First-principles data

NbRu₇ in #225 / PET-OMat-S (machine-learned potential) / enthalpy of formation 0.02 eV per atom
Au₂TaSe in #166 / DFT (r2SCAN) / enthalpy of formation 0.23 eV per atom
CrTiBr₅ in #71 / r2SCAN+rVV10 (remark: doubtful: it includes the strain energy of another functional's geometry) / enthalpy of formation -1.23 eV per atom
FrCsMnF5 in Pmmm / r2SCAN+rVV10 / enthalpy of formation -3.06 eV per atom